DFT results

Formula & Space group & Method & Mean atomic volume [Å³ per atom] \\
\hline
monoclinic Na2InBi2 & #12 & r2SCAN+rVV10 & 30.6 \\
orthorhombic Ti4MoCo & #65 & r2SCAN & 15.6 \\